We ran DD-r²SCAN on the Mg_C-Sn_C associate in diamond (carbon) (lowest-energy configuration for each charge state) and found that its lowest principal elastic dipole moment at charge 0 (positive sign: defect expands the lattice) is 32.9 eV, its intermediate eigenvalue of the elastic dipole tensor in charge state 0 (positive for lattice expansion) is 82.4 eV and its maximum eigenvalue of the elastic dipole tensor Pij for q = 0 (positive = expansive) is 82.4 eV.

We ran DD-r²SCAN on the Sc_Mg-Sc_Mg associate in rock salt magnesia (lowest-energy configuration for each charge state) (remark: the supercell may bias an open shell's anisotropy; not checked against measurements) and found that its lowest eigenvalue of the elastic dipole tensor in charge state +1, with the Fermi level at the VBM (positive for lattice expansion) is 8.7 eV, its middle principal elastic dipole moment at charge +1, Fermi level at VBM (sign convention: positive expands the crystal) is 10.6 eV and its P1 in the +1 charge state for EF = Ev (elastic dipole principal values ordered P1 ≥ P2 ≥ P3, positive for dilatation of the crystal) is 14.5 eV.

When the C_O-La_Hf associate in ordered Hf0.5Zr0.5O2 (Pc, #7) (ordered alloy, ground-state structure in each charge state) is calculated with r2SCAN (remark: not checked against measurements), the lowest eigenvalue of the elastic dipole tensor in charge state -1, with the Fermi level at the VBM (positive for lattice expansion) is 15.3 eV, the middle principal elastic dipole moment at charge -1, Fermi level at VBM (sign convention: positive expands the crystal) is 20.4 eV and the P1 in the -1 charge state for EF = Ev (elastic dipole principal values ordered P1 ≥ P2 ≥ P3, positive for dilatation of the crystal) is 33.3 eV.

We ran DD-r²SCAN on the O_N-Sc_Al associate in wurtzite aluminum nitride (P63mc, #186) (lowest-energy configuration for each charge state) (remark: not checked against measurements) and found that its lowest eigenvalue of the elastic dipole tensor in charge state +1, with the Fermi level at the VBM (positive for lattice expansion) is 4.8 eV, its middle principal elastic dipole moment at charge +1, Fermi level at VBM (sign convention: positive expands the crystal) is 7.4 eV and its P1 in the +1 charge state for EF = Ev (elastic dipole principal values ordered P1 ≥ P2 ≥ P3, positive for dilatation of the crystal) is 10.1 eV.

We ran HSE06 on the Ga_In-v_In associate in cubic indium(III) oxide (lowest-energy configuration for each charge state) (remark: not checked against measurements) and found that its lowest eigenvalue of the elastic dipole tensor in charge state -3, with the Fermi level at the VBM (positive for lattice expansion) is -0.7 eV, its middle principal elastic dipole moment at charge -3, Fermi level at VBM (sign convention: positive expands the crystal) is 0.4 eV and its P1 in the -3 charge state for EF = Ev (elastic dipole principal values ordered P1 ≥ P2 ≥ P3, positive for dilatation of the crystal) is 5.6 eV.

When the Au_Si defect in alpha-quartz silicon dioxide (P3221, #154) (lowest-energy configuration for each charge state) is calculated with HSE06 (remark: depends on the cell's size; not checked against measurements), the lowest eigenvalue of the elastic dipole tensor in charge state -1, with the Fermi level at the VBM (positive for lattice expansion) is -3.8 eV, the middle principal elastic dipole moment at charge -1, Fermi level at VBM (sign convention: positive expands the crystal) is 8.1 eV and the P1 in the -1 charge state for EF = Ev (elastic dipole principal values ordered P1 ≥ P2 ≥ P3, positive for dilatation of the crystal) is 20.4 eV.

We ran DD-r²SCAN on interstitial Rh in monoclinic HfO2 (P21/c) (in its lowest form at each charge) (remark: the supercell may bias an open shell's anisotropy; not checked against measurements) and found that its lowest eigenvalue of the elastic dipole tensor in charge state +2, with the Fermi level at the VBM (positive for lattice expansion) is 2.4 eV, its middle principal elastic dipole moment at charge +2, Fermi level at VBM (sign convention: positive expands the crystal) is 12.8 eV and its P1 in the +2 charge state for EF = Ev (elastic dipole principal values ordered P1 ≥ P2 ≥ P3, positive for dilatation of the crystal) is 18.2 eV.

When the Si_C-F_i associate in 4H-silicon carbide (P63mc, #186) (lowest-energy configuration for each charge state) is calculated with r2SCAN (remark: not checked against measurements), the lowest eigenvalue of the elastic dipole tensor in charge state -1, with the Fermi level at the VBM (positive for lattice expansion) is 30.8 eV, the middle principal elastic dipole moment at charge -1, Fermi level at VBM (sign convention: positive expands the crystal) is 32.9 eV and the P1 in the -1 charge state for EF = Ev (elastic dipole principal values ordered P1 ≥ P2 ≥ P3, positive for dilatation of the crystal) is 39.0 eV.

We ran HSE06 on the Se_P-v_In associate in cubic indium(III) phosphide (F-43m, #216) (lowest-energy configuration for each charge state) and found that its lowest eigenvalue of the elastic dipole tensor in charge state -1, with the Fermi level at the VBM (positive for lattice expansion) is -6.5 eV, its middle principal elastic dipole moment at charge -1, Fermi level at VBM (sign convention: positive expands the crystal) is -3.1 eV and its P1 in the -1 charge state for EF = Ev (elastic dipole principal values ordered P1 ≥ P2 ≥ P3, positive for dilatation of the crystal) is -2.8 eV.

When C on N's site next to C on N's site in beta-Si3N4 (P63/m) (in its lowest form at each charge) is calculated with DD-r²SCAN (remark: not checked against measurements), the lowest principal elastic dipole moment at charge 0 (positive sign: defect expands the lattice) is -9.3 eV, the intermediate eigenvalue of the elastic dipole tensor in charge state 0 (positive for lattice expansion) is 14.2 eV and the maximum eigenvalue of the elastic dipole tensor Pij for q = 0 (positive = expansive) is 14.2 eV.

We ran HSEsol on the Hf_Y-v_O associate in bixbyite yttria (lowest-energy configuration for each charge state) (remark: not checked against measurements) and found that its lowest eigenvalue of the elastic dipole tensor in charge state -1, with the Fermi level at the VBM (positive for lattice expansion) is -3.8 eV, its middle principal elastic dipole moment at charge -1, Fermi level at VBM (sign convention: positive expands the crystal) is 0.5 eV and its P1 in the -1 charge state for EF = Ev (elastic dipole principal values ordered P1 ≥ P2 ≥ P3, positive for dilatation of the crystal) is 2.4 eV.

When the Hf_Ge-N_O associate in alpha-quartz germania (P3121, #152) (lowest-energy configuration for each charge state) is calculated with HSE06 (remark: the pair may not be bound; not checked against measurements), the lowest eigenvalue of the elastic dipole tensor in charge state -1, with the Fermi level at the VBM (positive for lattice expansion) is 2.0 eV, the middle principal elastic dipole moment at charge -1, Fermi level at VBM (sign convention: positive expands the crystal) is 4.7 eV and the P1 in the -1 charge state for EF = Ev (elastic dipole principal values ordered P1 ≥ P2 ≥ P3, positive for dilatation of the crystal) is 8.7 eV.

We ran HSE06 on the Ti_Ga-Zn_Ga associate in monoclinic gallium(III) oxide (lowest-energy configuration for each charge state) (remark: the supercell may bias an open shell's anisotropy; not checked against measurements) and found that its lowest eigenvalue of the elastic dipole tensor in charge state +1, with the Fermi level at the VBM (positive for lattice expansion) is 2.7 eV, its middle principal elastic dipole moment at charge +1, Fermi level at VBM (sign convention: positive expands the crystal) is 5.8 eV and its P1 in the +1 charge state for EF = Ev (elastic dipole principal values ordered P1 ≥ P2 ≥ P3, positive for dilatation of the crystal) is 7.9 eV.

When Ge on Al's site next to Si on Al's site in α-Al2O3 (R-3c) (in its lowest form at each charge) is calculated with DD-r²SCAN (remark: the pair may not be bound; not checked against measurements), the lowest eigenvalue of the elastic dipole tensor in charge state +2, with the Fermi level at the VBM (positive for lattice expansion) is -6.9 eV, the middle principal elastic dipole moment at charge +2, Fermi level at VBM (sign convention: positive expands the crystal) is -6.8 eV and the P1 in the +2 charge state for EF = Ev (elastic dipole principal values ordered P1 ≥ P2 ≥ P3, positive for dilatation of the crystal) is 10.1 eV.

We ran r2SCAN on Sn on Ga's site next to interstitial F in wurtzite GaN (P63mc) (in its lowest form at each charge) (remark: not checked against measurements) and found that its lowest principal elastic dipole moment at charge 0 (positive sign: defect expands the lattice) is 16.6 eV, its intermediate eigenvalue of the elastic dipole tensor in charge state 0 (positive for lattice expansion) is 17.2 eV and its maximum eigenvalue of the elastic dipole tensor Pij for q = 0 (positive = expansive) is 18.9 eV.

When Ti on Hf's site next to a vacancy of Hf in HfSiO4 (I41/amd) (in its lowest form at each charge) is calculated with r2SCAN (remark: not checked against measurements), the lowest eigenvalue of the elastic dipole tensor in charge state -2, with the Fermi level at the VBM (positive for lattice expansion) is -7.7 eV, the middle principal elastic dipole moment at charge -2, Fermi level at VBM (sign convention: positive expands the crystal) is 4.3 eV and the P1 in the -2 charge state for EF = Ev (elastic dipole principal values ordered P1 ≥ P2 ≥ P3, positive for dilatation of the crystal) is 6.8 eV.